CoGaO6Te (No. 102); r2SCAN+U; me* (∥ ab): 0.72 mₑ; electron effective mass along c: 3.4 mₑ
Hg3Te4Tl2 (No. 15); r2SCAN+rVV10; electron effective mass at 14° from the normal to the bc plane: 0.12 mₑ; conduction-band effective mass along b: 0.16 mₑ; me* (14° from [001]): 0.19 mₑ